[DFT (r2SCAN)] a-InGaZnO4 obtained at a quenching rate of 3 K ps⁻¹, Ga atom (bonded to 4 O; 3.30 Å from the defect) at interstitial H (charge -1; as H on metal; nearest metals Zn at 1.7 Å, Ga at 1.8 Å, Ga at 3.0 Å, Zn at 3.3 Å and Ga at 3.3 Å) (remark: not checked against measurements; a learned potential made the glass; usually not the lowest form at this charge; includes a lasting rearrangement of the glass; without the cell's charged background, about 0.2 eV higher per unit of positive charge; with the core hole its sign may differ): initial-state Ga 1s core-level binding energy shift relative to the Ga average in the defect-free film = -0.45 eV, initial-state Ga 1s core-level shift (CLS) from the same atom's binding energy in the pristine structure = -0.15 eV
[DFT (r2SCAN)] amorphous In-Ga mixed oxide with a molar In-to-Ga ratio of 1:1, Ga atom (bonded to 4 O; 3.00 Å from the defect) at interstitial H (charge +1; as a hydroxyl; nearest metals Ga at 2.4 Å, In at 2.7 Å, Ga at 3.0 Å, Ga at 3.0 Å and In at 3.1 Å) (remark: not checked against measurements; a learned potential made the glass; without the cell's charged background, about 0.2 eV higher per unit of positive charge; with the core hole its sign may differ): initial-state Ga 1s core-level binding energy shift relative to the Ga average in the defect-free film = 0.26 eV, initial-state Ga 1s core-level shift (CLS) from the same atom's binding energy in the pristine structure = 0.23 eV
[DFT (r2SCAN)] amorphous In-Ga-Zn oxide (In:Ga:Zn = 1:3:6), Ga atom (bonded to 4 O; 3.60 Å from the defect) at interstitial H (charge +1; as a hydroxyl; nearest metals Ga at 2.3 Å, Zn at 2.5 Å, In at 2.6 Å, In at 2.9 Å and Ga at 2.9 Å) (remark: not checked against measurements; a learned potential made the glass; without the cell's charged background, about 0.2 eV higher per unit of positive charge; with the core hole its sign may differ): initial-state Ga 1s core-level binding energy shift relative to the Ga average in the defect-free film = -0.45 eV, initial-state Ga 1s core-level shift (CLS) from the same atom's binding energy in the pristine structure = -0.02 eV
[DFT (r2SCAN)] amorphous indium gallium zinc oxide with an atomic ratio of In:Ga:Zn = 2:1:2, Ga atom (bonded to 4 O; 2.29 Å from the defect) at interstitial H (charge +1; as a hydroxyl; nearest metals Ga at 2.3 Å, Ga at 2.5 Å, Zn at 2.7 Å, Ga at 3.3 Å and In at 3.3 Å) (remark: not checked against measurements; a learned potential made the glass; includes a lasting rearrangement of the glass; without the cell's charged background, about 0.2 eV higher per unit of positive charge; with the core hole its sign may differ): initial-state Ga 1s core-level binding energy shift relative to the Ga average in the defect-free film = -0.08 eV, initial-state Ga 1s core-level shift (CLS) from the same atom's binding energy in the pristine structure = 0.22 eV
[DFT (r2SCAN)] amorphous indium gallium zinc oxide with an atomic ratio of In:Ga:Zn = 2:1:1, Ga atom (bonded to 4 O; 2.39 Å from the defect) at interstitial H (charge -1; as a hydroxyl; nearest metals Ga at 2.3 Å, Ga at 2.4 Å, Zn at 2.6 Å, Zn at 2.6 Å and Zn at 2.6 Å) (remark: not checked against measurements; a learned potential made the glass; it may ionize in a larger cell; metals trap two of the electrons, and in HSE06 such forms are almost never as stable as charge +1; without the cell's charged background, about 0.2 eV higher per unit of positive charge; with the core hole its sign may differ): initial-state Ga 1s core-level binding energy shift relative to the Ga average in the defect-free film = 0.20 eV, initial-state Ga 1s core-level shift (CLS) from the same atom's binding energy in the pristine structure = 0.36 eV
[DFT (r2SCAN)] amorphous Ga2O3, Ga atom (bonded to 5 O; 2.69 Å from the defect) at an O vacancy holding two H (charge +2; as one H on metal and a hydroxyl; the missing O was bonded to 3 Ga; nearest metals Ga at 1.8 Å, Ga at 1.8 Å, Ga at 2.6 Å, Ga at 3.1 Å and Ga at 3.5 Å) (remark: not checked against measurements; a learned potential made the glass; without the cell's charged background, about 0.2 eV higher per unit of positive charge; with the core hole its sign may differ): initial-state Ga 1s core-level binding energy shift relative to the Ga average in the defect-free film = 0.16 eV, initial-state Ga 1s core-level shift (CLS) from the same atom's binding energy in the pristine structure = 0.26 eV
[DFT (r2SCAN)] amorphous indium gallium zinc oxide with an atomic ratio of In:Ga:Zn = 1:3:2, Ga atom (bonded to 4 O; 2.55 Å from the defect) at an O vacancy holding two H (charge 0; as two H on metals; the missing O was bonded to 2 Ga and 1 Zn; nearest metals Ga at 1.9 Å, Ga at 2.0 Å, Zn at 2.2 Å, Ga at 3.1 Å and Ga at 3.2 Å) (remark: not checked against measurements; a learned potential made the glass; with the core hole its sign may differ): initial-state Ga 1s core-level binding energy shift relative to the Ga average in the defect-free film = -0.28 eV, initial-state Ga 1s core-level shift (CLS) from the same atom's binding energy in the pristine structure = -0.03 eV